Simulation summary

## wurtzite ZnS (P63mc), +3.6% shear strain between [1-100] and [11-20]
HSE results
calculated band gap: 3.27 eV
measured: unstrained ZnS (2H, P63mc): band gap = 3.91 eV (2 K, gap at Gamma)

## ordered Hf₀.₇₅Ti₀.₂₅TaSi (Amm2, No. 38), -1% (001) biaxial strain
HSE results
calculated band gap: 0.00 eV

## C10H4N2S2 (P21/c)
HSE06+D3(BJ) results
calculated band gap: 2.69 eV

## In2B4PSb5 (P3m1)
LDA results
calculated band gap: 0.00 eV

## indium gallium aluminum arsenide In₂Ga₃AlAs₆ (C222, No. 21)
HSE results
calculated band gap: 1.12 eV

## niobium molybdenum aluminum boride Nb₃MoAl₂B₂ (P3m1, No. 156)
HISS results
calculated band gap: 0.00 eV

## Sc₃Sn intermetallic (Pm-3m, No. 221)
OFR2 results
calculated band gap: 0.00 eV

## AgGaSe2O8 (C2/m), +3.6% uniaxial strain along [001], other dimensions held
HSE results
calculated band gap: 3.49 eV

## Ni₃AuInBi intermetallic (P-6m2, No. 187), in the Ni₃CuInBi lattice
HISS+SOC results
calculated band gap: 0.00 eV

## Ta5Ag3 (Cmm2)
r2SCAN+SOC results
calculated band gap: 0.00 eV

## Ta₇CrAu₄ intermetallic (I4mm, No. 107)
HSE results
calculated band gap: 0.00 eV

## C₃Se₈ (P-1, No. 2), 1 GPa
HISS+SOC results
calculated band gap: 2.05 eV

## AgSnBi intermetallic (P4₂/mmc, No. 131)
HSE results
calculated band gap: 0.00 eV

## antiperovskite Ca₃SnO (Pm-3m, No. 221), +1.5% (110) biaxial strain
GW (G0W0@r2SCAN) results
calculated band gap: 0.77 eV

## Li2HPS4 (P1)
HSE results
calculated band gap: 3.70 eV

## Ga₅AlSb₄As₂ (Cm, No. 8)
GGA-PBEsol results
calculated band gap: 0.00 eV